{"formula": "gaseous Si(OMe)", "case": "name: methoxosilicon", "xc": "ωB97M-V//ωB97X-D3(BJ)", "Si 3p share of the extra electron's orbital in the relaxed anion [%]": 89, "O 2p share of the extra electron's orbital in the relaxed anion [%]": 7, "root-mean-square radius of the extra electron's orbital in the relaxed anion [Å]": 2.2}
{"formula": "elementary step Ru(cyclo[C(CHCH3)CHCHCHCH])(ads) → Ru(ads) + cyclo[C(CHCH3)CHCHCHCH](ads) on the Ru(10-11) surface", "xc": "RPBE//rev-vdW-DF2", "remark": "this method puts whole depositions too far uphill", "reaction energy (each species adsorbed separately) [eV]": -0.06}
{"formula": "gas-phase dissociative electron attachment e⁻ + SnMe3(OMe) → SnMe2(OMe) + CH3⁻", "xc": "PBE0-D3(BJ)//ωB97X-D3(BJ)", "remark": "not checked against measurements", "thermochemical threshold energy at 0 K [eV]": 2.90}
{"formula": "sp²-bonded amorphous BN", "case": "one Kr atom, most favorable site in one cell, center to nearest glass atom 2.87 Å before insertion, shortest contact after insertion 3.05 Å for Kr–N, no thermal motion", "xc": "r²SCAN+rVV10", "remark": "the glass is a bond-switching model", "Bader charge of Kr [e]": 0.00, "largest displacement of an atom of the glass [Å]": 0.18, "strain energy of the glass [eV]": 0.08}
{"formula": "MeOH adsorbed on Ir(111), with a quarter layer of O in fcc hollows (2×2)", "case": "intact molecule, surface coverage 0.98 nm^-2", "xc": "vdW-DF2", "shortest bond from adsorbate O to surface Ir [Å]": 2.38}
{"formula": "the gas-phase dissociative ionization e⁻ + SnCl4(NCMe) → SnCl4 + MeCN⁺ + 2 e⁻", "case": "NCMe: acetonitrile", "xc": "ωB97M-V//ωB97X-D3(BJ)", "remark": "not checked against measurements", "thermochemical threshold energy at 0 K [eV]": 12.16}
{"formula": "GaAs (F-43m) with Cd on 1.56% of the Ga sites (3.4×10²⁰ cm⁻³)", "case": "periodic array of neutral dopants, at the undoped r2SCAN lattice, no spin-orbit coupling", "xc": "TASK on r²SCAN geometries", "remark": "the same calculation in HSE06 missed its lab check", "calculated change in the band gap on doping (between the host-like band edges) [eV]": -0.053}
{"formula": "non-crystalline InGaZnO4 formed by cooling at 270 kelvin per picosecond", "case": "In atom (bonded to 6 O; 3.89 Å from the defect) at interstitial H (charge -1; as H on metal; nearest metals Zn at 1.7 Å, In at 1.8 Å, Ga at 2.5 Å, Zn at 3.3 Å and Zn at 3.3 Å)", "xc": "r2SCAN meta-GGA", "remark": "such values missed their lab check, which had only other elements; a learned potential made the glass; usually not the lowest form at this charge", "quadrupole coupling C_Q of ¹¹⁵In [MHz]": 210, "field-gradient asymmetry η": 0.37}
{"formula": "loss of one Cl ligand (Al(Me-amd)Cl2* → Al(Me-amd)Cl* + Cl*) on the Al/Ir-terminated IrAl(110) slab", "case": "Me-amd: N,N'-dimethylacetamidinate", "xc": "optB88-vdW//rev-vdW-DF2", "remark": "the same calculation in rev-vdW-DF2 missed its lab check", "activation barrier from the adsorbed reactant [eV]": 0.39, "energy of the transition state relative to the gas-phase reactant [eV]": -1.76}
{"formula": "unimolecular decomposition of SnHF2(g) to SnF2(g) and H(g)", "xc": "PBE0-D3(BJ)//ωB97X-D3(BJ)", "remark": "not checked against measurements", "bond dissociation energy at 0 K [eV]": 0.82}
{"formula": "V_O with added N near the a-HfO2/a-InGa3Zn2O8 interface", "case": "within non-crystalline HfO2, 1.0 Å from interface no. 1", "xc": "HSE06 hybrid DFT", "remark": "one site in one model", "net spin moment (charge state -1) [μB]": 0.00, "length of the N atom's shortest bond, to Hf (charge state -1) [Å]": 2.011, "intrinsic atomic orbital (IAO) charge of the N atom (charge state -1) [e]": -0.92}
{"formula": "aqueous [Cu(HS)(H2O)4]⁺ ion", "case": "square pyramidal, doublet; ligand, in any protonation state: sulfide", "xc": "B3LYP-D4/C-PCM with 12 explicit outer waters", "mean bond length from Cu to HS [Å]": 2.333, "mean bond length from Cu to water [Å]": 2.115, "number of hydrogen bonds donated to the outer waters": 8, "number of hydrogen bonds accepted from the outer waters": 2}
{"formula": "a single Ir adatom on Rh(111)", "xc": "GGA-PBEsol", "remark": "the same calculation in r2SCAN+rVV10 missed its lab check on barriers; functionals disagree on its spin", "hopping diffusion barrier in the easiest direction [eV]": 0.222}
{"formula": "Pt(CH3)2(CO)* decomposition to Pt(CH3)2* + CO* on an Si-terminated PtSi(011) slab with axes labelled so that b < a < c", "xc": "harmonic transition-state theory on rev-vdW-DF2", "remark": "this method missed its lab check on barriers", "log10 of the forward rate constant in s⁻¹ (200 °C)": 9.1, "log10 of the forward rate constant in s⁻¹ (300 °C)": 9.7, "log10 of the forward rate constant in s⁻¹ (400 °C)": 10.2}
{"formula": "unimolecular decomposition of SnH2(NH2)2(g) to SnH(NH2)2(g) and H(g)", "xc": "CCSD(T)//ωB97X-D3(BJ)", "remark": "not checked against measurements", "bond dissociation energy at 0 K [eV]": 3.09}
{"formula": "gaseous F2⁺", "case": "doublet, cation of: fluorine", "xc": "ωB97X-D3(BJ)", "zero-point energy [eV]": 0.081, "harmonic wavenumber [cm-1]": 1314}
{"formula": "amorphous ternary oxide containing indium and zinc in a mole ratio of 1 to 2", "case": "Zn atom (bonded to 4 O; 3.52 Å from the defect) at interstitial H (charge -1; as a hydroxyl; nearest metals Zn at 2.4 Å, Zn at 2.5 Å, In at 2.6 Å, In at 2.6 Å and In at 2.8 Å)", "xc": "r2SCAN meta-GGA", "remark": "such values missed their lab check; a learned potential made the glass; it may ionize in a larger cell; metals trap two of the electrons, and in HSE06 such forms are almost never as stable as charge +1; includes a lasting rearrangement of the glass", "quadrupole coupling C_Q of ⁶⁷Zn [MHz]": 13.8, "field-gradient asymmetry η": 0.70}
{"formula": "4H-carborundum", "case": "vanadium incorporated on the C sublattice, 4H polytype, C k site, charge state +3, off-site V resembling an interstitial-vacancy pair, free-carrier scattering neglected, defect concentration 1×10²⁰ cm⁻³, directionally averaged", "xc": "r²SCAN + T-matrix and Boltzmann transport", "remark": "this method missed its lab check on dopants that give free carriers; the defect's scattering is probably a little low", "lattice thermal conductivity at 300 K (free paths limited by boundaries to 20 nm) [W/(m K)]": 20.4, "lattice thermal conductivity at 300 K (free paths limited by boundaries to 100 nm) [W/(m K)]": 37.1, "lattice thermal conductivity at 300 K (free paths limited by boundaries to 1000 nm) [W/(m K)]": 62.3}
{"formula": "unimolecular decomposition of RuOF3(g) to RuOF2(g) and F(g)", "xc": "B2GP-PLYP-D3(BJ)//ωB97X-D3(BJ)", "remark": "not checked against measurements", "bond dissociation energy at 0 K [eV]": 2.93}
{"formula": "cleavage of iodine from surface-bound SiBrI3, with SiBrI2 and I both staying adsorbed, on TaSi2(10-12) terminated by silicon", "xc": "r²SCAN+rVV10//rev-vdW-DF2", "remark": "the same calculation in rev-vdW-DF2 missed its lab check", "activation barrier from the adsorbed reactant [eV]": 0.24, "energy of the transition state relative to the gas-phase reactant [eV]": -0.48}
{"formula": "beta-trisilicon tetranitride", "case": "Nb incorporated on the Si sublattice (Nb_Si), total magnetic moment 0 μB for q = -3 and 1 μB for q = -4, metastable configuration at q = -3", "xc": "DD-r²SCAN", "remark": "one charge is never the lowest (negative U); an unsure charge correction; such values missed their lab check", "relaxation energy (charge -3, from the geometry of charge -4) [eV]": 0.79, "Huang Rhys factor (charge -3, from the geometry of charge -4)": 15, "effective phonon energy (charge -3, along the -3/-4 configuration coordinate) [meV]": 44, "relaxation energy (charge -4, from the geometry of charge -3) [eV]": 0.78, "Huang Rhys factor (charge -4, from the geometry of charge -3)": 15, "effective phonon energy (charge -4, along the -3/-4 configuration coordinate) [meV]": 44}
{"formula": "Si vacancy near the interface of SiO2 on the polar faces of 4H-SiC (model 4)", "case": "SiO2 on carbon-face (000-1) 4H-SiC, site in the SiC 3.8 Å away from interface 2, with 4 nearest-neighbour C", "xc": "HSE06 hybrid DFT", "remark": "one site in one model; this method missed its lab check", "transition level above valence band of 4H-SiC (-1/-2) [eV]": 2.34, "transition level below conduction band of 4H-SiC (-1/-2) [eV]": 0.79, "transition level above valence band of amorphous SiO2 (-1/-2) [eV]": 4.86, "transition level below conduction band of amorphous SiO2 (-1/-2) [eV]": 2.62, "transition level above valence band of 4H-SiC (-2/-3) [eV]": 2.79, "transition level below conduction band of 4H-SiC (-2/-3) [eV]": 0.35}
{"formula": "amorphous In-Ga-Zn oxide (In:Ga:Zn = 5:1:3)", "case": "O atom (neighbours In at 2.09 Å (which has 5 O), In at 2.11 Å (5 O), In at 2.15 Å (5 O); 1.93 Å from the defect) at an O vacancy (charge +2; the missing O was bonded to 4 In; nearest metals In at 2.1 Å, In at 2.4 Å, In at 2.5 Å, In at 2.6 Å and Zn at 3.7 Å), 1 eV broadening, energy scale calibrated to ZnO's measured peak", "xc": "r²SCAN with half a core hole", "remark": "not checked against measurements; a learned potential made the glass", "peak cross-section of the O K-edge absorption (1st of 3 peaks) [Mb]": 1.08, "peak cross-section of the O K-edge absorption (2nd of 3 peaks) [Mb]": 0.78, "peak cross-section of the O K-edge absorption (3rd of 3 peaks) [Mb]": 0.63}
{"formula": "gas-phase dissociative electron attachment e⁻ + MoOCl(NMe2) → MoOCl⁻ + NMe2", "xc": "PBE0-D3(BJ)//ωB97X-D3(BJ)", "remark": "not checked against measurements; a ground state's spin is unsure", "thermochemical threshold energy at 0 K [eV]": 1.98}
{"formula": "the gas-phase dissociative ionization e⁻ + TiCl(OMe)2 → Ti(OMe)2⁺ + Cl + 2 e⁻", "xc": "CCSD(T)//ωB97X-D3(BJ)", "remark": "not checked against measurements", "thermochemical threshold energy at 0 K [eV]": 11.37}
{"formula": "Ti-on-Hf substitutional defect near the amorphous HfO2/amorphous SiO2 heterointerface", "case": "0.4 Å into the amorphous HfO2 from interface 2, at a site bonded to 7 O, Fermi level at the VBM of amorphous HfO2, against hcp Ti and hcp Hf", "xc": "HISS", "remark": "one site in one model; a hybrid's energy for a metal is a doubtful reference; not checked against measurements", "formation energy (charge 0) [eV]": 1.59, "formation energy (charge -2) [eV]": 10.15}
{"formula": "gas-phase reaction SiH3CH2CHCH2 → SiH3CHCHCH2 + H", "xc": "r²SCAN+rVV10//PBE0-D3(BJ)", "remark": "not checked against measurements", "reaction enthalpy at 298 K [kJ/mol]": 330.1}
{"formula": "HfO2 (polar orthorhombic Pca2₁) doped with Nd on 12.5% of the cation sublattice and charge-balanced by vacancies on 3.12% of O sites", "case": "0 GPa, one Hf28Nd4O62 quasirandom supercell, spatially uniform +P to −P switching, cross-plane oxygen motion through Pbcm", "xc": "r2SCAN meta-GGA", "remark": "the same calculation in r2SCAN+rVV10 missed its lab check; the polar phase is strongly distorted; includes an atom's hop to another site; real films switch at far lower fields", "intrinsic coercive field from the path's steepest slope (forward) [MV/cm]": 16.8, "intrinsic coercive field from the path's steepest slope (backward) [MV/cm]": 18.4}
{"formula": "gas-phase reaction Si(CH3)3(N(CH3)2) + Si(NH2)(OSiH3)3 → Si(CH3)3(NHSi(OSiH3)3) + HN(CH3)2", "case": "second reactant: a molecular model of an amino group on oxide; surface modeled: silicon oxynitride", "xc": "ωB97X-D3(BJ)", "activation entropy at 298 K and 1 bar (from separated reactants, singlet path) [J/(mol K)]": -229.7, "zero-point contribution to the activation enthalpy (from separated reactants, singlet path) [kJ/mol]": 10.3}
{"formula": "nickel disilicide", "sg": "Fm-3m, #225", "case": "randomly distributed substitutional C on Si sites, defect-to-lattice-site ratio 12.1:100, corresponding to 18% of the silicon positions", "xc": "GGA-PBEsol", "remark": "the lattice partly rebuilt itself on relaxing; a cell changed shape, which a film might not allow; not fully relaxed", "shortest distance from C to the nearest C [Å]": 2.52, "shortest distance from C to the nearest Ni [Å]": 1.83, "shortest distance from C to the nearest Si [Å]": 1.82, "shortest distance from Ni to the nearest Ni [Å]": 2.40, "shortest distance from Ni to the nearest Si [Å]": 2.15, "shortest distance from Si to the nearest Si [Å]": 2.32}
{"formula": "InP(100)-(2×2), ending in P dimers with one H each", "case": "etch step *In + *PH2 + HF(g) → *In-F + PH3(g) (HF turning PH2 into PH3; once the site has reacted with 1 HF), simulation cell with a 1.39 nm² cross-section parallel to the surface", "xc": "r²SCAN+rVV10", "remark": "not checked against measurements; the product is barely a minimum", "reaction energy (from the separated reactants to the adsorbed products, before desorption) [eV]": -0.16}
{"formula": "amorphous ternary oxide containing indium and gallium in a mole ratio of 1 to 5", "case": "O atom (bonded to 1 In and 3 Ga at 1.86 to 2.32 Å), defect-free, melt-quenched sample 2", "xc": "r²SCAN with semicore states", "remark": "such values missed their lab check; a learned potential made the glass", "quadrupole coupling C_Q of ¹⁷O [MHz]": -2.67}